Simulation summary

[HSE06 on r2SCAN geometries] amorphous Ga-Zn-O with Ga:Zn = 2:1, O atom (bonded to 3 Ga; 3.69 Å from the defect) (the lower in coupling of 2 such) at interstitial H (charge +1; as a hydroxyl; nearest metals Zn at 2.3 Å, Ga at 2.4 Å, Zn at 2.5 Å, Ga at 2.7 Å and Ga at 3.2 Å) (remark: such values missed their lab check; a learned potential made the glass; includes a lasting rearrangement of the glass): quadrupole coupling C_Q of ¹⁷O = 5.08 MHz
[HSE06 on r2SCAN geometries] amorphous In-Ga-Zn oxide (In:Ga:Zn = 1:3:2), O atom (neighbours Zn at 1.90 Å (which has 4 O), Ga at 1.91 Å (5 O), In at 2.16 Å (5 O); 2.44 Å from the defect) at interstitial H (charge -1; as H on metal; nearest metals In at 1.9 Å, Ga at 1.9 Å, Zn at 2.0 Å, Ga at 3.1 Å and Ga at 3.3 Å) (remark: such values missed their lab check; a learned potential made the glass; usually not the lowest form at this charge): quadrupole coupling C_Q of ¹⁷O = 4.21 MHz, field-gradient asymmetry η = 0.34
[HSE06 on r2SCAN geometries] amorphous Ga-Zn-O with Ga:Zn = 1:1, O atom (bonded to 2 Ga and 1 Zn at 1.87 to 1.97 Å), pristine, quenched model 3 (remark: such values missed their lab check; a learned potential made the glass): quadrupole coupling C_Q of ¹⁷O = 4.15 MHz
[r2SCAN] amorphous oxide with a metal composition of In:Ga:Zn = 5:1:3, O atom (neighbours Zn at 1.95 Å (which has 3 O), In at 2.10 Å (5 O), In at 2.28 Å (6 O), In at 2.32 Å (5 O); 2.02 Å from the defect) at an O vacancy holding one H (charge +1; as H on metal; the missing O was bonded to 2 In and 2 Zn; nearest metals Zn at 1.9 Å, Zn at 2.0 Å, In at 2.2 Å, In at 2.4 Å and Ga at 3.3 Å) (remark: such values missed their lab check; a learned potential made the glass): quadrupole coupling C_Q of ¹⁷O = -2.73 MHz, field-gradient asymmetry η = 0.08
[r2SCAN] amorphous oxide with a metal composition of In:Ga:Zn = 1:1:4, O atom (bonded to 2 In and 2 Zn; 2.57 Å from the defect) at interstitial H (charge -1; as H on metal; nearest metals Zn at 1.9 Å, In at 1.9 Å, Zn at 2.2 Å, Zn at 2.5 Å and Zn at 3.2 Å) (remark: such values missed their lab check; a learned potential made the glass; usually not the lowest form at this charge; includes a lasting rearrangement of the glass; the sign means little, as η is near 1): quadrupole coupling C_Q of ¹⁷O = 1.80 MHz, field-gradient asymmetry η = 0.90
[LAK on r2SCAN geometries] amorphous In-Zn-O with In:Zn = 1:5, O atom (bonded to 1 In and 4 Zn; 3.49 Å from the defect) at interstitial H (charge +1; as a hydroxyl; nearest metals Zn at 2.2 Å, Zn at 2.3 Å, Zn at 2.5 Å, Zn at 2.8 Å and Zn at 2.9 Å) (remark: such values missed their lab check; a learned potential made the glass; the sign means little, as η is near 1): quadrupole coupling C_Q of ¹⁷O = -2.81 MHz
[HSE06 on r2SCAN geometries] amorphous In-Ga-Zn oxide (In:Ga:Zn = 10:1:1), O atom (bonded to 4 In; 3.44 Å from the defect) at an O vacancy (charge 0; the missing O was bonded to 2 In and 1 Ga; nearest metals In at 1.7 Å, Ga at 1.8 Å, In at 2.6 Å, Zn at 3.7 Å and Ga at 3.8 Å) (remark: such values missed their lab check; a learned potential made the glass; the sign means little, as η is near 1): quadrupole coupling C_Q of ¹⁷O = -2.71 MHz
[r2SCAN] amorphous oxide with a metal composition of In:Ga:Zn = 5:1:6, O atom (bonded to 2 In and 2 Ga; 2.78 Å from the defect) at interstitial H (charge -1; as H on metal; nearest metals Zn at 1.6 Å, In at 2.6 Å, Zn at 2.7 Å, Ga at 3.1 Å and Zn at 3.1 Å) (remark: such values missed their lab check; a learned potential made the glass; usually not the lowest form at this charge; includes a lasting rearrangement of the glass): quadrupole coupling C_Q of ¹⁷O = 3.47 MHz, field-gradient asymmetry η = 0.51
[HSE06 on r2SCAN geometries] amorphous Ga-Zn oxide (Ga:Zn = 5:1), O atom (bonded to 2 Ga and 1 Zn; 2.96 Å from the defect) at an O vacancy holding two H (charge +2; as one H on metal and a hydroxyl; the missing O was bonded to 3 Ga; nearest metals Ga at 1.6 Å, Ga at 2.6 Å, Ga at 3.0 Å, Ga at 3.3 Å and Ga at 3.3 Å) (remark: such values missed their lab check; a learned potential made the glass; the sign means little, as η is near 1): quadrupole coupling C_Q of ¹⁷O = 5.83 MHz
[r2SCAN] amorphous oxide with a metal composition of In:Ga:Zn = 2:1:2, O atom (bonded to 1 In, 1 Ga and 1 Zn; 2.46 Å from the defect) at interstitial H (charge +1; as a hydroxyl; nearest metals Zn at 2.4 Å, In at 2.7 Å, In at 2.7 Å, In at 2.8 Å and Zn at 2.9 Å) (remark: such values missed their lab check; a learned potential made the glass): quadrupole coupling C_Q of ¹⁷O = 4.48 MHz, field-gradient asymmetry η = 0.49
[r2SCAN] amorphous oxide with a metal composition of In:Ga:Zn = 1:2:1, O atom (bonded to 2 Ga and 1 Zn at 1.84 to 2.33 Å), pristine, quenched model 7 (remark: such values missed their lab check; a learned potential made the glass): quadrupole coupling C_Q of ¹⁷O = 5.06 MHz, field-gradient asymmetry η = 0.57
[HSE06 on r2SCAN geometries] amorphous oxide with a metal composition of In:Ga:Zn = 2:1:3, O atom (bonded to 1 In, 1 Ga and 1 Zn at 1.93 to 2.13 Å), pristine, quenched model 3 (remark: such values missed their lab check; a learned potential made the glass): quadrupole coupling C_Q of ¹⁷O = -3.07 MHz
[LAK on r2SCAN geometries] amorphous oxide with a metal composition of In:Ga:Zn = 3:2:1, O atom (bonded to 3 In; 1.57 Å from the defect) at interstitial H (charge -1; as a hydroxyl; nearest metals Ga at 2.3 Å, In at 2.5 Å, Ga at 2.5 Å, In at 2.6 Å and In at 2.9 Å) (remark: such values missed their lab check; a learned potential made the glass; metals trap two of the electrons, and in HSE06 such forms are almost never as stable as charge +1; includes a lasting rearrangement of the glass): quadrupole coupling C_Q of ¹⁷O = 3.49 MHz
[HSE06 on r2SCAN geometries] amorphous oxide with a metal composition of In:Ga:Zn = 4:1:1, O atom (bonded to 3 In and 1 Zn at 2.04 to 2.36 Å), pristine, quenched model 6 (remark: such values missed their lab check; a learned potential made the glass): quadrupole coupling C_Q of ¹⁷O = 3.53 MHz
[LAK on r2SCAN geometries] amorphous Ga-Zn oxide (Ga:Zn = 1:5), O atom (bonded to 1 Ga and 2 Zn; 3.61 Å from the defect) at an O vacancy (charge 0; the missing O was bonded to 1 Ga and 3 Zn; nearest metals Ga at 1.4 Å, Zn at 1.7 Å, Zn at 2.0 Å, Zn at 2.3 Å and Zn at 3.4 Å) (remark: such values missed their lab check; a learned potential made the glass): quadrupole coupling C_Q of ¹⁷O = 4.70 MHz
[LAK on r2SCAN geometries] amorphous InGaZnO4, O atom (bonded to 2 In and 1 Zn; 2.90 Å from the defect) at an O vacancy holding one H (charge -1; as H on metal; the missing O was bonded to 3 In; nearest metals In at 1.7 Å, In at 1.8 Å, In at 2.2 Å, Zn at 3.1 Å and In at 3.2 Å) (remark: such values missed their lab check; a learned potential made the glass; it may ionize in a larger cell; metals trap two of the electrons, and in HSE06 such forms are almost never as stable as charge +1): quadrupole coupling C_Q of ¹⁷O = 3.30 MHz